First-principles data

At the HSE06 level, monoclinic AuSbTe [P2_1/c] shows a calculated direct band gap of 0.63 eV, a calculated Eg^SOC of 0.06 eV and a calculated smallest same-k valence-to-conduction gap with SOC of 0.60 eV.
At the HSE06 level, CsLuPo2 [R-3m] shows a calculated direct band gap of 1.98 eV, a calculated Eg^SOC of 0.78 eV and a calculated smallest same-k valence-to-conduction gap with SOC of 1.06 eV.
At the HSE06 level, trigonal CsBiZnF6 [P-31c] shows a calculated direct band gap of 6.25 eV, a calculated Eg^SOC of 5.35 eV and a calculated smallest same-k valence-to-conduction gap with SOC of 5.48 eV.
According to HSE06, monoclinic CsOH·3H2O [P2_1/c] has a calculated direct band gap of 6.51 eV and a calculated Eg^SOC of 6.51 eV.
At the HSE06 level, CaGdCuS3 [Cmcm] shows a calculated direct band gap of 2.40 eV.
At the r²SCAN level, hexagonal ordered SrMgGe0.5Si0.5 [P-6m2] shows a calculated direct band gap of 0.63 eV.
According to HSE06, monoclinic Li2SmHoTe4 [P2/m] (remark: 4f levels left out) has a calculated direct band gap of 1.45 eV, a calculated Eg^SOC of 1.17 eV and a calculated smallest same-k valence-to-conduction gap with SOC of 1.17 eV.
At the HSE06 level, monoclinic (NH4)2SO3·H2O [P2_1/c] shows a calculated direct band gap of 6.34 eV and a calculated Eg^SOC of 6.27 eV.